Simulation summary

LAK on r2SCAN geometries run on amorphous-phase InGaZnO4, Zn atom (bonded to 4 O; 2.89 Å from the defect) at an O vacancy (charge 0; the missing O was bonded to 2 In and 1 Zn; nearest metals In at 1.8 Å, In at 1.8 Å, Zn at 2.9 Å, Zn at 3.4 Å and Ga at 3.6 Å) (remark: such values missed their lab check; a learned potential made the glass) finished: quadrupole coupling C_Q of ⁶⁷Zn = -18.5 MHz